At the ωB97X-D3(BJ) level, gaseous Mo(vtms)(CO)4⁻ (doublet, anion of: tetracarbonyl(vinyltrimethylsilane)molybdenum) shows a shortest Mo-C distance (center to ligand) of 1.940 Å, a longest Mo-C distance (center to ligand) of 2.326 Å, a smallest C-Mo-C angle of 87 degrees, a largest C-Mo-C angle of 175 degrees, a smallest C-Mo-vtms angle of 90 degrees and a largest C-Mo-vtms angle of 168 degrees.